Simulation summary

Within DFT-PBE, Mg3CdNi4O8 [Pm] (on the lattice of Mg3CdZn4O8) is found to have a nearest-neighbor distance averaged over all atoms of 1.997 Å and a mean distance between the nickel site and the 4 closest atoms of 2.006 Å.
Within PET-MAD-S 1.6 (machine-learned potential), AgAuCu$_2$Sn$_2$ [I4mm] is found to have a volume of 18.3 Å³/atom.
As measured, Li (Im-3m) has a = 3.51 Å (bcc, 298 K) and a density of 531 kg/m³ (natural isotopic composition). Li [Im-3m] was studied in DFT-PBE, where its unit-cell parameter a equals 3.429 Å, its calculated density equals 0.572 g/cm3 and its nearest-neighbor distance averaged over all atoms equals 2.969 Å.
Within DFT-PBEsol, C$_4$NiSc$_3$ [Immm] is found to have a heat of formation of -0.51 eV atom⁻¹.
AlPt$_3$SnZn$_3$ [Amm2] (under an applied pressure of 12 GPa) was studied in DFT-PBE, where its volume equals 14.8 Å³/atom.
Within r2SCAN+D3(BJ), Ag$_3$Cu$_3$SbSn [Pmm2] is found to have an average DOS within approximately ±0.2 eV of the Fermi level of 0.200 states/eV per atom.
PbCdS2 [R-3m] was studied in DFT-PBE, where its m$_h$* (harmonic average over directions) equals 0.512 m_e.
Within DFT-PBEsol, C$_2$HfSi [Cm] (remark: doubtful) is found to have an electron effective mass of 0.71 m_e.
Within PET-OMat-S (machine-learned potential), ordered W$_{0.5}$Mo$_{0.5}$N [Pnnm] (+0.8% (001) biaxial strain) is found to have a strain energy E$_s$ of 2.831 meV atom⁻¹ and an avg. in-plane stress (+ = tension) of 5.572 GPa.
Cd$_2$Te$_3$Zn [P3m1] (-3.6% (0001) biaxial strain) was studied in DFT-PBE, where its unit-cell parameter a equals 4.408 Å, its unit-cell parameter c equals 11.55 Å, its calculated density equals 5.751 g/cm3, its nearest-neighbor distance averaged over all atoms equals 2.737 Å, its d$_{min}$(Cd–first shell) equals 2.798 Å and its first-shell Cd bond distance (max.) equals 2.843 Å.
HgMn$_4$Pb [P-6m2] was studied in WC, where its average DOS within approximately ±0.2 eV of the Fermi level equals 0.900 states/eV per atom, its spin polarization ratio near the Fermi energy equals 16.50 % and its max. atomic spin moment m$_s$ equals 3.388 Bohr magnetons.
Within PET-MAD-S 1.6 (machine-learned potential), Cu$_6$GaSn [Pmm2] is found to have a lowest zone-center optical phonon frequency (negative if imaginary) of 99.45 1/cm.
As measured, WN (phase not stated) has a Young's modulus of 390 GPa (single crystal). delta-WN [P-6m2] was studied in SevenNet-0 (machine-learned potential), where its G$_{VRH}$ equals 95.74 GPa, its Hill-averaged Young's modulus equals 265.6 GPa and its energy relative to wurtzite equals 14.13 meV atom⁻¹.
Experiment gives InSb (F-43m) a shear modulus of 23 GPa (isotropic average). Experiment gives InSb (zincblende, F-43m) a Young's modulus of 61.9 GPa (isotropic polycrystal average). Within DFT-PBEsol, wurtzite indium antimonide [P6$_3$mc] is found to have a G$_{VRH}$ of 19.82 GPa, a Hill-averaged Young's modulus of 51.49 GPa, an elastic constant C$_{11}$ of 71.31 GPa, an elastic constant C$_{12}$ of 31.60 GPa, an elastic constant C$_{13}$ of 23.75 GPa and an elastic constant C$_{33}$ of 83.46 GPa.
Experimentally, unstrained AlF3 (R-3c) has a band gap of 11.0 eV (approximate value). alpha-aluminum fluoride (applied [1-100]–[11-20] shear of +0.75%) was studied in HSE06@PBE, where its calculated E$_{gap}$ equals 10.25 eV.
Within LAK, magnesium germanium nitride (MgGeN$_2$) [P3m1] is found to have a volume of 12.2 Å³/atom.